First-principles data

Task: estimate the DFT (r2SCAN) result for a neutral Cu vacancy in KCu4S4 in P-3m1 (Cu-rich).
Answer: defect formation energy 0.67 eV

Task: estimate the hybrid DFT (HSE06) result for a neutral O vacancy in CaGeO3 wollastonite in P-1 (O-rich).
Answer: defect formation energy 3.25 eV

Task: estimate the r2SCAN+U result for a neutral Mn vacancy in BiMnVO5 in P-1 (Mn-rich).
Answer: defect formation energy 4.51 eV

Task: estimate the DFT (r2SCAN) result for a neutral Zn vacancy in La3Pt2Zn3 in Cmcm (Zn-rich).
Answer: defect formation energy 0.86 eV

Task: estimate the DFT (r2SCAN) result for neutral V_Mg in AcMg6Au4 in P-6m2 (Mg-rich).
Answer: defect formation energy 1.27 eV

Task: estimate the DFT (r2SCAN) result for neutral V_Li in Li4OCl2 in I4/mmm (Li-rich).
Answer: defect formation energy 3.98 eV

Task: estimate the DFT (r2SCAN) result for neutral V_Sn in TiSnO4 in Cmmm (Sn-rich).
Answer: defect formation energy 10.28 eV

Task: estimate the r2SCAN+rVV10 result for neutral V_Se in Tl2Cu2Hf3Se8 in C2/m (Se-rich).
Answer: defect formation energy 2.93 eV

Task: estimate the r2SCAN+rVV10 result for a neutral Sb vacancy in YSb3S6 in P21/m (Sb-rich).
Answer: defect formation energy 0.87 eV

Task: estimate the HSE06+D3 result for a neutral S vacancy in HfS3 in P21/m (S-rich).
Answer: defect formation energy 0.75 eV

Task: estimate the DFT-PBEsol result for a neutral In vacancy in Y2In in P63/mmc (In-rich).
Answer: defect formation energy 2.42 eV

Q: What does DFT (r2SCAN) give for a neutral Ni vacancy in NiGaSn in I4/mmm (Ni-rich)?
A: The defect formation energy is 1.03 eV.

Task: estimate the DFT (r2SCAN) result for a neutral S vacancy in TlGeS2 in Pnma (S-rich).
Answer: defect formation energy 1.21 eV

Q: What does DFT (r2SCAN) give for neutral V_O in O3-NaScO2 (O-rich)?
A: The defect formation energy is 7.20 eV.

Q: What does DFT (r2SCAN) give for a neutral O vacancy in Cd2TiO4 in Fd-3m (O-rich)?
A: The defect formation energy is 4.50 eV.

Q: What does r2SCAN+rVV10 give for a neutral Te vacancy in Cu2ZnSiTe4 in I-4 (Te-rich)?
A: The defect formation energy is 2.75 eV.